At the r²SCAN level, a (110)-oriented orthorhombic In4Ir2Y5 surface (Pbam) (a half-occupied layer of In termination above YIr) shows a work function of 3.80 eV.
According to r²SCAN, Mn_i migration in rock salt MgO (Fm-3m) (charge state +2, unpaired electrons: 5) has a migration barrier (in all three dimensions) of 0.67 eV.
According to HSE, a (10-11)-oriented hexagonal CuLuO2 surface (P63/mmc) (a half-occupied layer of Lu termination above O, from the bulk band edges) has an electron affinity of 0.04 eV.
At the r2SCAN+U level, a (011)-oriented triclinic VNbF6 surface (P-1) (F termination above 2 F) shows a filled surface states above valence top of 0.32 eV and a tensile surface stress averaged over directions of 0.4 N/m.
At the r²SCAN level, a (100)-oriented Heusler MnCo2Sb surface (a half-occupied layer of MnSb termination above 2 Co) shows a surface energy of 1.99 J/m².
At the r²SCAN level, F_i migration in bcc Mo (Im-3m) shows a migration barrier (in all three dimensions) of 0.23 eV.
According to r2SCAN with HSE06 band edges, a Ge_Sn center in orthorhombic ordered Sn0.5Ge0.5O2 (Cmmm) (in the growth regime where the defect forms most readily) has a formation energy with Fermi level in mid gap of -0.10 eV.
According to r2SCAN+U, a (1-12)-oriented triclinic FeNa4O4 surface (P-1) (O (out of Na4O4) termination above Na (out of Na2FeO2), NaFeO2 (out of Na2FeO2), Na4O3 (out of Na4O4) and Na2FeO2) has a surface energy of 0.72 J/m².
According to r2SCAN with HSE06 band edges, C on P's site in Na2Ge3P3 (C2/m) (site 4i at 0.37 0 0.44, in the growth that favours it most) (remark: further charges may be stable) has a formation energy with Fermi level in mid gap of 2.06 eV.
At the HSE level, a (01-11)-oriented trigonal ordered Ge0.5Si0.5O2 surface (P3121) (a half-occupied layer of GeO2 termination above GeO2 and Si, from the bulk band edges) shows an ionization potential of 9.52 eV.
According to r²SCAN, a (110)-oriented cubic WSnO4 surface (SnO termination above O) has an empty surface states below conduction bottom of 0.43 eV and a tensile surface stress averaged over directions of 0.3 N/m.
According to r2SCAN with HSE06 band edges, a Cu_Sr center in hexagonal CuSrAs (P63/mmc) (in the growth regime where the defect forms most readily) has a formation energy with Fermi level in mid gap of 0.85 eV.
According to r²SCAN, a (010)-oriented orthorhombic AlMgON surface (Pca21) (MgO termination above AlN) has a surface energy of 1.44 J/m².
According to HSE, a (201)-oriented monoclinic ordered Bi2Se0.5S2.5 surface (C2/m) (a half-occupied layer of Se termination above S, from the bulk band edges) has an electron affinity of 4.98 eV.
At the r2SCAN+U level, B and Co on each other's sites in Co3(BO3)2 (Pnnm) (charge: 0) (remark: ends as another defect, in which an exchanged atom lies far from the site that it was given) shows an energy to exchange two nearby atoms of 3.52 eV.
According to r²SCAN, a (010)-oriented orthorhombic Pd2B surface (Pnnm) (Pd termination above B) has a surface energy of 1.71 J/m².